Computed values

CsGaSeTe (No. 69) was studied in PET-OMAD-S (machine-learned potential) (remark: without LO-TO splitting), where its ω_max(Γ) equals 242 1/cm.
PbSi2 (No. 156) (on the lattice of SnSi2) was studied in DFT-PBE, where its mean nearest-neighbour distance equals 2.481 Å and its average distance from the Pb site to its 4 nearest neighbors equals 2.602 Å.